transition-state theory on optB88-vdW//r²SCAN+rVV10 run on methylated amorphous SiO2 (a model of SiOCH), with 2.8 Si-CH3 and 1.4 OH per nm², reaction O-H* + Ru(cymene)(chd) → O-Ru(chd)(cymene·H)* (Ru(cymene)(chd) = (1,3-cyclohexadiene)(p-cymene)ruthenium), 1.45 nm² cell, gas at 10 Pa (remark: r2SCAN+rVV10 missed its lab check on sticking probabilities; a lower path may exist; one patch of a glass that a learned potential made; the slab may have a lower form; with estimated vibrations) finished: log10 of the first-order rate constant for reaction of the adsorbed species, in s⁻¹, at 250 °C = -2.7